Computed values

When rhombohedral Br6 Li2 Ru1 (space group No. 148) is calculated with optB88-vdW, the maximum local spin moment is 1.313 μ_B.

When rhombohedral Gd1 K1 Te2 (space group No. 166) (ε_[0001] = +1.6%, uniaxial) is calculated with r²SCAN+SOC, the maximum local spin moment is 6.782 μ_B and the largest absolute orbital contribution to an atom's magnetic moment is 0.009 μ_B.

We ran HSE06 on VO2(R) (keeping the CrO2 lattice) and found that its maximum local spin moment is 0.888 μ_B.

When cubic F6 In2 Mn1 Zn1 (space group No. 225) (-1% equibiaxial strain in (110)) is calculated with r²SCAN+rVV10, the maximum local spin moment is 4.398 μ_B, the E_strained − E_unstrained is 0.919 meV/atom and the mean in-plane stress σ∥ (positive = tensile) is -1.040 GPa.